First-principles data

Crystal & Symmetry & System & Method & Remark & Result & lab value \\
\hline
wolframite-type MgWO$_{4}$ & P2/c & - & r2SCAN+U & - & formation energy -2.60 eV atom⁻¹ & formation enthalpy = -1516 kJ/mol (298 K) \\
aluminum iridium oxide (AlIr$_{2}$O$_{6}$) & P4$_{2}$/mnm & - & DFT-r2SCAN & - & shear elastic modulus 125 GPa; elastic modulus (E) 325 GPa & - \\
scandium nickel silicide (Sc$_{2}$NiSi) & Amm2 & - & DFT-r2SCAN & - & net magnetization 0.00 μB per atom & - \\
lanthanum protactinium oxide (LaPa$_{2}$O$_{6}$) & Immm & - & DFT-HSE06 & - & volumetric mass density 9.33 g cm⁻³; formation energy ΔE$_{cp}$ relative to the most competing phases 43 meV per atom & - \\
(116)-oriented chalcopyrite MgGeP$_{2}$ surface & - & - & DFT-r2SCAN & may be polar & surface formation energy 0.90 J/m^2 & - \\
spinel ZnGa$_{2}$O$_{4}$ & Fd$\bar{3}$m & - & r2SCAN, without spin-orbit coupling, at 300 K & - & electron DOS mass 0.26 m0; hole density-of-states effective mass 13.14 m0 & - \\
intermetallic LaCu$_{3}$ & Pnma & - & DFT-r2SCAN & - & shear elastic modulus 23 GPa; elastic modulus (E) 63 GPa & - \\
CaAcIn2 & Fm-3m & - & DFT-r2SCAN & - & mean formation energy of a set of vacancies 0.76 eV & - \\
Nb2Mn3Co & P63/mmc & (21-30) surface & DFT-r2SCAN & - & electron work function 3.90 eV & - \\
(100)-oriented B1 ZrC surface & - & slab: large & RPBE & - & O adsorption energy (RPBE) -0.063 eV & - \\
InAsO$_{4}$ & Pbcn & - & DFT-r2SCAN & - & volume 11.0 Å³/atom & - \\
Y5Ir3 & P4/ncc & neutral Ir vacancy & DFT-r2SCAN & - & vacancy-induced change in total magnetic moment 0.00 Bohr magnetons & - \\
intermetallic ScAu$_{2}$Al & Fm$\bar{3}$m & - & DFT-r2SCAN & - & volumetric mass density 11.03 g cm⁻³; formation energy ΔE$_{cp}$ relative to the most competing phases 28 meV per atom; cohesive energy (E$_{coh}$) 4.33 eV atom⁻¹; total DOS at the Fermi energy 0.44 per eV per atom & - \\
calcium tin oxide (Ca$_{2}$SnO$_{4}$) & Pbam & - & r2SCAN, harmonic & - & r2SCAN wavenumber of the lowest Γ-point optical phonon (negative when imaginary) 107 cm^-1; highest Γ-point phonon frequency without LO-TO splitting (r2SCAN) 623 cm^-1; DFT (r2SCAN) frequency of the lowest-lying period-doubling lattice mode (imaginary taken as negative) 67 cm^-1; frequency of the leading phonon instability in r²SCAN (negative, 0 if no mode is unstable) 0 cm^-1; ω$_{max}$ (r2SCAN) 654 cm^-1; average phonon frequency (r2SCAN) 333 cm^-1 & - \\
intermetallic NpGa$_{4}$ & Imma & - & DFT-r2SCAN & - & maximum local magnetic moment 3.65 Bohr magnetons; μ_0M_s 0.00 T; magnitude of the spin polarisation P at the Fermi energy 0.00 %; FM stabilisation energy against the most favourable competing order -76 meV per magnetic atom & - \\
Y$_{2}$GeO$_{5}$ & C2/c & - & DFT-r2SCAN & - & shear elastic modulus 53 GPa; elastic modulus (E) 131 GPa & - \\
(110)-oriented GeSi$_{2}$Se$_{6}$ surface & Ibam & - & r2SCAN+rVV10 & - & E$_{vac}$ − E$_{VBM}$ 5.95 eV & - \\
(2$\bar{1}$$\bar{1}$3)-oriented WSe$_{7}$F$_{48}$ surface & R$\bar{3}$ & - & r2SCAN+rVV10 & - & surface formation energy 0.13 J/m^2 & - \\
CrZn15Ge16P32 & I-4 & - & DFT-r2SCAN & - & formation energy -0.27 eV atom⁻¹ & - \\
(100)-oriented intermetallic KAgSn$_{3}$ surface & I4mm & - & r2SCAN+rVV10 & - & electron work function 3.77 eV & - \\
lithium palladium bromide (Li$_{2}$PdBr$_{4}$) & Cmce & - & r2SCAN+rVV10 & - & volumetric mass density 4.55 g cm⁻³; formation energy ΔE$_{cp}$ relative to the most competing phases 9 meV per atom; cohesive energy (E$_{coh}$) 3.10 eV atom⁻¹ & - \\
Mn2Co21B6 & Fm-3m & (111) surface & DFT-r2SCAN & - & surface formation energy 2.36 J/m^2 & - \\
CO$_{2}$ phase I & - & - & r2SCAN+rVV10 & - & formation energy -1.38 eV atom⁻¹ & - \\
full-Heusler Co$_{2}$HfGa & - & - & DFT-r2SCAN & - & mean formation energy of a set of vacancies 1.27 eV & - \\